beta-Si3N4, vanadium atom occupying a silicon lattice site, charge -1, 2 unpaired electrons, no free-carrier scattering, averaged over directions by HSE06 (partly with r²SCAN force constants) + T-matrix and Boltzmann transport (remark: the same calculation in r2SCAN missed its lab check on dopants that give free carriers; the defect's scattering is probably a little low; leaves out scattering by the defect's spin or reorientation; this method makes the pure crystal's conductivity far too high; a defect's relative effect may be much too large) => critical defect concentration for a 10% drop in κL at 300 K 4e+18 cm^-3, critical defect concentration for a 50% drop in κL at 300 K 6e+19 cm^-3
diamond (C), substitutional tin atom, neutral by PBEsol (partly with r²SCAN force constants) + T-matrix and Boltzmann transport (remark: the same calculation in r2SCAN missed its lab check; from a small supercell, whose images affect the defect strongly) => critical defect concentration for a 10% drop in κL at 300 K 1.2e+18 cm^-3, critical defect concentration for a 50% drop in κL at 300 K 1.8e+19 cm^-3
GaInZnO4 (space group R3m), phosphorus atom occupying an oxygen lattice site, ordered model, (3 Ga + 1 Zn)-coordinated O site, charge -1, no free-carrier scattering, averaged over directions by PBEsol (partly with r²SCAN force constants) + T-matrix and Boltzmann transport (remark: the same calculation in r2SCAN missed its lab check on dopants that give free carriers; the defect's scattering is probably a little low; the real, disordered material conducts heat much less well) => critical defect concentration for a 10% drop in κL at 300 K 1.4e+19 cm^-3, critical defect concentration for a 50% drop in κL at 300 K 3.5e+20 cm^-3
wurtzite AlN, platinum atom occupying an aluminum lattice site, charge -3, Pt relaxed off the site, no free-carrier scattering, averaged over directions by PBEsol (partly with r²SCAN force constants) + T-matrix and Boltzmann transport (remark: the same calculation in r2SCAN missed its lab check on dopants that give free carriers; the defect's scattering is probably a little low) => critical defect concentration for a 10% drop in κL at 300 K 1e+18 cm^-3, critical defect concentration for a 50% drop in κL at 300 K 2e+19 cm^-3
3C-SiC, lanthanum atom occupying a silicon lattice site, charge -1, no free-carrier scattering by PBEsol (partly with r²SCAN force constants) + T-matrix and Boltzmann transport (remark: the same calculation in r2SCAN missed its lab check on dopants that give free carriers; the defect's scattering is probably a little low; may not be converged in the phonon mesh; from a small supercell, whose images affect the defect strongly) => critical defect concentration for a 10% drop in κL at 300 K 2.1e+18 cm^-3, critical defect concentration for a 50% drop in κL at 300 K 3.8e+19 cm^-3
bixbyite In2O3 (space group Ia-3), Ga on In's site, S6-symmetric In site, charge +2, no free-carrier scattering by PBEsol (partly with r²SCAN force constants) + T-matrix and Boltzmann transport (remark: the same calculation in r2SCAN missed its lab check on dopants that give free carriers; the defect's scattering is probably a little low; rough, as an atom is too loosely held to be harmonic) => critical defect concentration for a 10% drop in κL at 300 K 1.8e+19 cm^-3, critical defect concentration for a 50% drop in κL at 300 K 3.3e+20 cm^-3
diamond-cubic Ge, substitutional tantalum atom, charge -1, 2 unpaired electrons, no free-carrier scattering by r²SCAN + T-matrix and Boltzmann transport (remark: this method missed its lab check on dopants that give free carriers; leaves out scattering by the defect's spin or reorientation) => critical defect concentration for a 10% drop in κL at 300 K 6.8e+18 cm^-3, critical defect concentration for a 50% drop in κL at 300 K 1.5e+20 cm^-3
ZB GaAs, aluminum at an interstitial site, charge +3, no free-carrier scattering by PBEsol (partly with r²SCAN force constants) + T-matrix and Boltzmann transport (remark: the same calculation in r2SCAN missed its lab check on dopants that give free carriers; the defect's scattering is probably a little low) => critical defect concentration for a 10% drop in κL at 300 K 1.2e+19 cm^-3, critical defect concentration for a 50% drop in κL at 300 K 2.1e+20 cm^-3
B3 AlP, beryllium atom occupying an aluminum lattice site, charge -1, no free-carrier scattering by r²SCAN + T-matrix and Boltzmann transport (remark: this method missed its lab check on dopants that give free carriers; the defect's scattering is probably a little low) => critical defect concentration for a 10% drop in κL at 300 K 3.3e+19 cm^-3, critical defect concentration for a 50% drop in κL at 300 K 6.1e+20 cm^-3
baddeleyite (ZrO2), zinc atom occupying a zirconium lattice site, charge -2, no free-carrier scattering, averaged over directions by r²SCAN + T-matrix and Boltzmann transport (remark: this method missed its lab check on dopants that give free carriers; the defect's scattering is probably a little low; the host's anharmonic force constants fit less well than usual) => critical defect concentration for a 10% drop in κL at 300 K 3.7e+19 cm^-3, critical defect concentration for a 50% drop in κL at 300 K 6.4e+20 cm^-3
zincblende GaSb (space group F-43m), tellurium atom occupying an antimony lattice site, charge +1, no free-carrier scattering by r²SCAN + T-matrix and Boltzmann transport (remark: this method missed its lab check on dopants that give free carriers; the defect's scattering is probably a little low) => critical defect concentration for a 10% drop in κL at 300 K 9e+19 cm^-3
wurtzite BeO (space group P63mc), C on Be's site, charge +2, no free-carrier scattering, averaged over directions by HSE06 (partly with r²SCAN force constants) + T-matrix and Boltzmann transport (remark: the same calculation in r2SCAN missed its lab check on dopants that give free carriers; the defect's scattering is probably a little low) => critical defect concentration for a 10% drop in κL at 300 K 6.4e+18 cm^-3, critical defect concentration for a 50% drop in κL at 300 K 9.5e+19 cm^-3
α-Al2O3 (space group R-3c), As on Al's site, neutral, averaged over directions by PBEsol (partly with r²SCAN force constants) + T-matrix and Boltzmann transport (remark: the same calculation in r2SCAN missed its lab check) => critical defect concentration for a 10% drop in κL at 300 K 2.9e+19 cm^-3, critical defect concentration for a 50% drop in κL at 300 K 5.4e+20 cm^-3
zincblende InP, niobium atom occupying an indium lattice site, neutral, 2 unpaired electrons by r²SCAN + T-matrix and Boltzmann transport (remark: this method missed its lab check; leaves out scattering by the defect's spin or reorientation) => critical defect concentration for a 10% drop in κL at 300 K 1.4e+19 cm^-3, critical defect concentration for a 50% drop in κL at 300 K 2e+20 cm^-3
cubic BN, lithium at an interstitial site, charge +1, no free-carrier scattering by PBEsol (partly with r²SCAN force constants) + T-matrix and Boltzmann transport (remark: the same calculation in r2SCAN missed its lab check on dopants that give free carriers; the defect's scattering is probably a little low) => critical defect concentration for a 10% drop in κL at 300 K 2.7e+19 cm^-3, critical defect concentration for a 50% drop in κL at 300 K 4.9e+20 cm^-3
rutile GeO2, arsenic atom occupying a germanium lattice site, charge +1, no free-carrier scattering, averaged over directions by HSE06 (partly with r²SCAN force constants) + T-matrix and Boltzmann transport (remark: the same calculation in r2SCAN missed its lab check on dopants that give free carriers; the defect's scattering is probably a little low; the change in the bonds probably reaches beyond the atoms calculated) => critical defect concentration for a 10% drop in κL at 300 K 3.2e+20 cm^-3
rutile SnO2, hydrogen atom occupying an oxygen lattice site, charge +1, no free-carrier scattering, averaged over directions by r²SCAN + T-matrix and Boltzmann transport (remark: this method missed its lab check on dopants that give free carriers; the defect's scattering is probably a little low; rough, as a distortion around the defect is nearly unstable) => critical defect concentration for a 10% drop in κL at 300 K 1.5e+19 cm^-3, critical defect concentration for a 50% drop in κL at 300 K 2.5e+20 cm^-3
zinc-blende AlAs (space group F-43m), S on As's site, charge +1, no free-carrier scattering by HSE06 (partly with r²SCAN force constants) + T-matrix and Boltzmann transport (remark: the same calculation in r2SCAN missed its lab check on dopants that give free carriers; the defect's scattering is probably a little low) => critical defect concentration for a 10% drop in κL at 300 K 1.2e+19 cm^-3, critical defect concentration for a 50% drop in κL at 300 K 2e+20 cm^-3
diamond cubic Si (space group Fd-3m), sodium at an interstitial site, charge +1, no free-carrier scattering by PBEsol (partly with r²SCAN force constants) + T-matrix and Boltzmann transport (remark: the same calculation in r2SCAN missed its lab check on dopants that give free carriers) => critical defect concentration for a 10% drop in κL at 300 K 2.2e+19 cm^-3, critical defect concentration for a 50% drop in κL at 300 K 4.1e+20 cm^-3
wurtzite GaN, fluorine atom occupying a nitrogen lattice site, neutral, F relaxed off the site, like an interstitial beside a vacancy, averaged over directions by HSE06 (partly with r²SCAN force constants) + T-matrix and Boltzmann transport (remark: the same calculation in r2SCAN missed its lab check; rough, as an atom is too loosely held to be harmonic) => critical defect concentration for a 10% drop in κL at 300 K 2.2e+18 cm^-3, critical defect concentration for a 50% drop in κL at 300 K 3.8e+19 cm^-3
zincblende BP (space group F-43m), arsenic atom occupying a boron lattice site, neutral by HSE06 (partly with r²SCAN force constants) + T-matrix and Boltzmann transport (remark: the same calculation in r2SCAN missed its lab check; rough, as its electronic state depends on the k-points; the force constants are rough) => critical defect concentration for a 10% drop in κL at 300 K 1.3e+18 cm^-3, critical defect concentration for a 50% drop in κL at 300 K 2.5e+19 cm^-3
m-HfO2, O vacancy, fourfold O site, charge +2, no free-carrier scattering, averaged over directions by r²SCAN + T-matrix and Boltzmann transport (remark: this method missed its lab check on dopants that give free carriers; the defect's scattering is probably a little low; the host's anharmonic force constants fit less well than usual; a lower structure may have been missed; this charge state may not be the stable one) => critical defect concentration for a 10% drop in κL at 300 K 3.9e+19 cm^-3, critical defect concentration for a 50% drop in κL at 300 K 6.3e+20 cm^-3
cubic BAs (space group F-43m), beryllium atom occupying a boron lattice site, charge -1, no free-carrier scattering by HSE06 (partly with r²SCAN force constants) + T-matrix and Boltzmann transport (remark: the same calculation in r2SCAN missed its lab check on dopants that give free carriers) => critical defect concentration for a 10% drop in κL at 300 K 1.4e+18 cm^-3, critical defect concentration for a 50% drop in κL at 300 K 1.6e+19 cm^-3
wurtzite ZnO (space group P63mc), hafnium atom occupying a zinc lattice site, charge +2, no free-carrier scattering, averaged over directions by r²SCAN + T-matrix and Boltzmann transport (remark: this method missed its lab check on dopants that give free carriers; the defect's scattering is probably a little low; the change in the bonds probably reaches beyond the atoms calculated) => critical defect concentration for a 10% drop in κL at 300 K 6.5e+18 cm^-3, critical defect concentration for a 50% drop in κL at 300 K 1.1e+20 cm^-3